Simulation summary

[r²SCAN] Hf2IrAl3 (P21/m), (001) surface: work function Φ = 4.58 eV
[r²SCAN+rVV10] ZrCuBi (P4/nmm), (112) surface: work function Φ = 4.19 eV
[r²SCAN+rVV10] Sc4Se3S2 (C2/m, #12), (001) surface plane: work function Φ = 4.24 eV
[r²SCAN] MnCoP4 (P2_12_12, #18), (101) surface plane, without spin polarization: work function Φ = 4.92 eV